Calculated properties

PBEsol run on Nb₃Zn₂In (P4/mmm) finished: bulk modulus = 155 GPa
PET-OMat-S (machine-learned potential) run on TiIrGe (P-6m2) finished: bulk modulus = 183 GPa
r²SCAN run on PbZnSeTe (Cc) (remark: doubtful: this method may have relaxed the cell to another structure than the given one) finished: bulk modulus = 30 GPa
PET-OMat-S (machine-learned potential) run on CdGa2S4 (P-42m) finished: bulk modulus = 43 GPa
PBEsol run on Ti₂TaSb (P4/mmm) finished: bulk modulus = 149 GPa
PBEsol run on KNa₂SbS₂Se₂ (Fmm2) finished: bulk modulus = 18 GPa
PBEsol run on Sn₃Se₄ (Pbam) finished: bulk modulus = 28 GPa
PBEsol run on CaOCl (C2/m) finished: bulk modulus = 16 GPa
PET-MAD-S 1.6 (machine-learned potential) run on NaLiNb2O4 (P-3m1), 1 + 1 superlattice finished: bulk modulus = 136 GPa
MEAM (force field) run on MnFe₃Co₂Ni₂ (C222) finished: bulk modulus = 188 GPa
r²SCAN run on CsKSe (P4₂/mmc) finished: bulk modulus = 15 GPa
PBEsol run on Ti2CSb (R-3m) finished: bulk modulus = 141 GPa
PBEsol run on Sn₃PbO₆ (R3) finished: bulk modulus = 27 GPa
MACE-MPA-0 (machine-learned potential) run on LiZn2GaS4 (I-42m) finished: bulk modulus = 59 GPa
PBEsol run on CsLiCdTeSe (C222₁) finished: bulk modulus = 22 GPa
PBEsol run on Ta3NbW2C3 (P3m1) finished: bulk modulus = 285 GPa
PET-MAD-S 1.6 (machine-learned potential) run on In3BAs3Sb (Pm) finished: bulk modulus = 57 GPa
r²SCAN run on SrAg₂S₂ (P-3m1) finished: bulk modulus = 61 GPa
EAM (force field) run on Mo3Cu (Pm-3n) finished: bulk modulus = 198 GPa
PBEsol run on TaVSn (Imma) finished: bulk modulus = 174 GPa
PBEsol run on BaFe₂Si₂N (I4/mmm) finished: bulk modulus = 126 GPa
PET-OMat-S (machine-learned potential) run on K₂YBiSe₄ (P2/m) finished: bulk modulus = 34 GPa
PBEsol run on Sc₂NS (R-3m) finished: bulk modulus = 149 GPa
PET-OMat-S+D3(BJ) (machine-learned potential) run on BaSr₃SbBr₅ (Imm2) finished: bulk modulus = 24 GPa